Calculations on Cu4VO4 (Cmcm) with r2SCAN+U yield a magnetic moment of 0.0 μB/atom.
With r2SCAN meta-GGA, we obtain for the (112) surface of Co3Si5 (P-4n2) (remark: perhaps lowered by a distortion) a surface energy of 0.8 J/m2.
Calculations on CrTeI (Pmmn) with r2SCAN+rVV10 fit to orders, Monte Carlo yield an ordering temperature by the fit to orders of 254 K.
With r2SCAN+rVV10, we obtain for Bi2B9S9 (P-1) a formation energy of -0.4 eV/atom.
With r2SCAN meta-GGA, we obtain for VTiHf2As2 (P-4m2) a shear modulus of 67 GPa and a Young's modulus of 176 GPa.
With r2SCAN meta-GGA, we obtain for the (111) surface plane of rubidium stannate (Cmcm) a surface energy of 0.6 J/m2.
Calculations on Ga5MnTi2 (P4/mmm) with GGA-PBEsol yield a formation energy of -0.4 eV/atom.
Calculations on TcZr (Pm-3m) with r2SCAN meta-GGA yield a shear modulus of 70 GPa and a Young's modulus of 186 GPa.